Computed values

[optB86b-vdW on r2SCAN geometries] RuTi (Pm-3m), Si migration by the vacancy mechanism, on Ru's site, paired with a vacancy of Ru (remark: the same calculation in r2SCAN missed its lab check; a structure wasn't relaxed in its final electronic state; an upper bound): Ea for diffusion at constant cv = 3.72 eV
[RPBE on r2SCAN geometries] Ir1 Si1 (Pnma, No. 62), vacancy-mediated migration of Hf, on Ir's site, paired with a vacancy of Ir, axes b < a < c (remark: the same calculation in r2SCAN missed its lab check): Ea for diffusion at constant cv = 2.21 eV
[r²SCAN] Nb1 Si2 (P6222, No. 180), vacancy-mediated migration of Ge, on Si's site, paired with a vacancy of Si (remark: this method missed its lab check): Ea for diffusion at constant cv = 0.65 eV
[optB86b-vdW on r2SCAN geometries] N1 Ta2 (P-31m, No. 162), vacancy-mediated migration of Ga, on Ta's site, paired with a vacancy of Ta (remark: the same calculation in r2SCAN missed its lab check): Ea for diffusion at constant cv = 3.16 eV
[PBEsol on r2SCAN geometries] B2 Nb1 (P6/mmm, No. 191), vacancy-mediated migration of Na, on Nb's site, paired with a vacancy of Nb (remark: the same calculation in r2SCAN missed its lab check): Ea for diffusion at constant cv = 6.58 eV
[optB86b-vdW on r2SCAN geometries] Ru1 Si1 (Pm-3m, No. 221), vacancy-mediated migration of Ni, on Si's site, paired with a vacancy of Si (remark: the same calculation in r2SCAN missed its lab check; may not be converged with the cell's size): Ea for diffusion at constant cv = 2.81 eV
[optB86b-vdW on r2SCAN geometries] RhSi (Pnma), V migration by the vacancy mechanism, on Rh's site, paired with a vacancy of Rh, axes b < a < c (remark: the same calculation in r2SCAN missed its lab check; an upper bound): Ea for diffusion at constant cv = 2.59 eV
[r²SCAN] C1 Mo2 (Pbcn, No. 60), vacancy-mediated migration of Y, on Mo's site, paired with a vacancy of Mo, axes a < c < b (remark: this method missed its lab check): Ea for diffusion at constant cv = 2.33 eV
[PBEsol on r2SCAN geometries] Ru2Al3 (I4/mmm), Zr migration by the vacancy mechanism, starting from Zr on Ru's site and a vacancy of Ru, whose lowest pair has Zr moved to Al's site (remark: the same calculation in r2SCAN missed its lab check): Ea for diffusion at constant cv = 2.80 eV
[r²SCAN] Al1 N1 Ti2 (P63/mmc, No. 194), vacancy-mediated migration of In, on Al's site, paired with a vacancy of Al (remark: this method missed its lab check): Ea for diffusion at constant cv = 0.61 eV
[r²SCAN] Ni2Si (Pnma), Cr migration by the vacancy mechanism, on Ni's site, paired with a vacancy of Ni, axes b < a < c (remark: this method missed its lab check): Ea for diffusion at constant cv = 1.47 eV
[RPBE on r2SCAN geometries] B2 Hf1 (P6/mmm, No. 191), vacancy-mediated migration of Mg, on Hf's site, paired with a vacancy of Hf (remark: the same calculation in r2SCAN missed its lab check; may not be converged with the cell's size): Ea for diffusion at constant cv = 5.86 eV
[PBEsol on r2SCAN geometries] AuAl2 (Fm-3m), Zn migration by the vacancy mechanism, on Al's site, paired with a vacancy of Al (remark: the same calculation in r2SCAN missed its lab check): Ea for diffusion at constant cv = 0.95 eV
[optB86b-vdW on r2SCAN geometries] Mo1 Si2 (I4/mmm, No. 139), vacancy-mediated migration of Pd, on Mo's site, paired with a vacancy of Mo (remark: the same calculation in r2SCAN missed its lab check; may not be converged with the cell's size; an upper bound): Ea for diffusion at constant cv = 5.60 eV
[PBEsol on r2SCAN geometries] Pd2 Si1 (P-62m, No. 189), vacancy-mediated migration of Au, on Pd's site, paired with a vacancy of Pd (remark: the same calculation in r2SCAN missed its lab check): Ea for diffusion at constant cv = 1.08 eV
[PBEsol on r2SCAN geometries] OsAl (Pm-3m), In migration by the vacancy mechanism, on Os's site, paired with a vacancy of Os (remark: the same calculation in r2SCAN missed its lab check; an upper bound): Ea for diffusion at constant cv = 2.91 eV